r2SCAN+rVV10 gives Ga2AlGe3As3O18 (P42nm) a mass density of 5.99 g/cm^3, an energy relative to competing phases of 4 meV per atom and a cohesive energy per atom of 4.94 eV per atom.
HSE06 predicts that Li17Zr9N17 (Cm, monoclinic) has a bandgap calculated with spin–orbit coupling (SOC) of 1.47 eV.
r²SCAN gives MgCoNi12Si11 (Pmm2) a volume per atom of 12.1 Å^3/atom.
r²SCAN predicts that Cs2Rb3Ti8O18 (Pm, monoclinic) has a heat of formation of -2.99 eV per atom.